| compound | space group | case | method | remark | result |
|---|---|---|---|---|---|
| Na2 Ni1 O4 Sn1 | P2/m, monoclinic | neutral vacancy on the sodium sublattice (site 2 of 2), 32-atom supercell | HSE | - | calculated max. energy gap near E$_F$ 2.280 eV; calculated energy gap between occupied and unoccupied states 0.000 eV; total spin moment m$_s$ of the cell 7 μ_B; largest single-site spin moment (m$_{max}$) 1.698 μ_B |
| SrLaCo | Cmcm | - | rMS-RPBEl | - | electronic DOS in a window of about ±0.2 eV centered on the Fermi energy 1.096 states/eV per atom |
| Pb2 S3 Sn1 | Pmmn, orthorhombic | (010) slab, 18.6 Å slab | rMS-RPBEl | doubtful: it includes the strain energy of another functional's geometry | surface energy per unit area 0.19 J/m² |
| Ir2In3 | P-3m1 | (0001) surface, 16.5 Å film | r2SCAN+SOC | - | electronic DOS in a window of about ±0.2 eV centered on the Fermi energy 0.518 states/eV per atom |